First-principles data

With MACE-MPA-0+D3(BJ) (machine-learned potential), we obtain for cadmium titanium oxide (Cd2TiO4) (C2/m, no. 12) a lowest optical phonon at the zone centre (negative if imaginary) of -138.4 cm⁻¹. Calculations on TaSn2Se4Te2 (C2/m, no. 12) (-0.5% biaxial strain in the (001) plane) with rVV10 yield a density of states within about 0.2 eV of the Fermi level of 0.503 states/eV per atom, an energy relative to the unstrained cell of 0.217 meV/atom and a mean in-plane stress, positive in tension of -0.259 GPa. Calculations on Ga3Ni3Ru2FeMn3 (Imm2, no. 44) with HSE06 yield a volume of 13 Å³/atom. Calculations on potassium sodium copper selenide (KNaCu2Se2) (P-3m1, no. 164) with r2SCAN yield a volume of 22 Å³/atom. Calculations on ScHf4Cu (P4/mmm) with HSE06 yield a theoretical band gap of 0.0 eV. With LMBJ, we obtain for B4P2AsSb (Pmm2) a mean electron mass of 0.33 m_e. With LAK, we obtain for the Sr-La-In-Sn compound SrLaInSn (F-43m, no. 216) a density of states within about 0.2 eV of the Fermi level of 0.575 states/eV per atom and a mean Fermi velocity of 6.217 10⁵ m/s. With r2SCAN, we obtain for CaNaAt3 (P6_3/mmc, no. 194) (remark: without LO-TO splitting) a top optical phonon of 228 cm-1. Calculations on Au2RbCsCl2F4 (Cm, no. 8) with MGGAC (remark: doubtful) yield a mean electron mass of 6.01 m_e. With PBEsol, we obtain for Na2TlTaSe4 (I-42m) an elastic constant C13 of 13.58 GPa, an elastic constant C33 of 50.60 GPa, an elastic constant C44 of 4.34 GPa, a Poisson's ratio (Hill average) of 0.390, a longitudinal speed of sound in a polycrystal of 2.318 km/s and a transverse speed of sound in a polycrystal of 0.986 km/s. With PBEsol, we obtain for Na2MgZrSe4 (P2/m) (-0.5% biaxial strain in the (010) plane) a volume of 22 Å³/atom. With r2SCAN+SOC, we obtain for scandium hafnium phosphide (ScHfP2) (I4_1/amd, no. 141) an energy of formation of -1.6 eV/atom. Calculations on tetragonal YOF (P4/nmm, no. 129) (+1.5% shear strain between [110] and [001]) with r2SCAN yield a lowest optical phonon at the zone centre (negative if imaginary) of 134.8 cm⁻¹, a mean electronic relative permittivity of 3.207 and a long-wavelength refractive index (mean over directions) of 1.791. Experimentally, unstrained YOF (tetragonal, P4/nmm) has a refractive index of 1.682 (at 589 nm, least principal value). Calculations on the La-Co-Al compound LaCoAl5 (P4/mmm, no. 123) with r2SCAN yield a density of states within about 0.2 eV of the Fermi level of 0.256 states/eV per atom, a shear modulus (Hill average) of 68.33 GPa, a Young's modulus (Hill average) of 163.0 GPa, an elastic constant C11 of 187.5 GPa, an elastic constant C12 of 41.22 GPa and an elastic constant C13 of 35.86 GPa. Calculations on Na2RbSbO4 (I-42m, no. 121) with r2SCAN+D3(BJ) yield a static permittivity of 6. Calculations on SbNTe (P2_1/c, no. 14) (+3% biaxial strain in the (001) plane, other dimensions held) with GW (G₀W₀@r2SCAN) yield a theoretical band gap of 1.7 eV.